Calculated properties

r²SCAN predicts that the (001) surface of CePtSi2 in Cmcm has a surface energy per unit area of 1.25 J m⁻².
GGA-PBEsol predicts that the (10-11) surface of SrCo2In9 in P6/mmm (no spin) has a surface energy per unit area of 0.80 J m⁻².
r²SCAN gives a Zr$_2$NiAl$_3$(01$\bar{1}$5) slab in R$\bar{3}$m a surface energy per unit area of 2.02 J m⁻².
r²SCAN gives a Sc$_5$MgIn$_2$(104) slab in Amm2 a surface energy per unit area of 1.20 J m⁻².
r²SCAN gives an Ag$_2$GaBS$_4$(101) slab in I$\bar{4}$ a surface energy per unit area of 0.36 J m⁻².
r²SCAN gives a Ba$_3$TiNb$_4$O$_{15}$(11$\bar{1}$) slab in Pc a surface energy per unit area of 1.00 J m⁻².
r²SCAN predicts that a GdPt$_3$(110) slab in Pm$\bar{3}$m has a surface energy per unit area of 1.80 J m⁻².
r2SCAN+rVV10 predicts that a rhombohedral aluminum carbide(0001) slab has a surface energy per unit area of 1.40 J m⁻².
r2SCAN+rVV10 predicts that a (001) slab of AgAlCl$_4$ (silver tetrachloroaluminate) in I$\bar{4}$ has a surface energy per unit area of 0.22 J m⁻².
r²SCAN predicts that the (110) surface of BeSnP2 in I-42d has a surface energy per unit area of 1.00 J m⁻².
r2SCAN+rVV10 predicts that the (21-30) surface of Ta2Be3Zn in P63/mmc has a surface energy per unit area of 3.00 J m⁻².
r²SCAN predicts that the (310) surface of LiCa4B3N6 in Im-3m has a surface energy per unit area of 1.43 J m⁻².
r2SCAN+rVV10 predicts that the (121) surface of Tl2P2S6 in Immm has a surface energy per unit area of 0.23 J m⁻².
r²SCAN gives the (0001) surface of MgZn2P2 in P-3m1 a surface energy per unit area of 0.56 J m⁻².
r²SCAN gives DyFe2B2(110) surface in Fddd a surface energy per unit area of 2.14 J m⁻².
r2SCAN+rVV10 predicts that the (100) surface of Sc3AsTe3 in Pm-3m has a surface energy per unit area of 0.54 J m⁻².
r2SCAN+rVV10 predicts that a (001) slab of CaWO$_4$ (calcium tungstate) in I4$_1$/a has a surface energy per unit area of 0.75 J m⁻².
r²SCAN predicts that an ordered AgIn$_{0.5}$Al$_{0.5}$O$_2$(10$\bar{1}$0) slab in P$\bar{3}$m1 has a surface energy per unit area of 0.58 J m⁻².
r²SCAN predicts that a Sc$_2$Ti$_2$O$_7$(111) slab in C2/m has a surface energy per unit area of 1.03 J m⁻².
r²SCAN predicts that a CaCuAs(100) slab in Pnma has a surface energy per unit area of 0.93 J m⁻².
r²SCAN predicts that a LuZn$_3$GaO$_6$(11$\bar{2}$0) slab in R3m has a surface energy per unit area of 1.19 J m⁻².
r²SCAN predicts that the (010) surface of Ti3Co5 in Cmmm has a surface energy per unit area of 2.34 J m⁻².
GGA-PBEsol gives a BaAg$_3$Al$_5$(001) slab in Cmcm a surface energy per unit area of 0.97 J m⁻².
r2SCAN+rVV10 predicts that the (12-31) surface of Tm3NiRhIn4 in P-6 (no spin) has a surface energy per unit area of 1.52 J m⁻².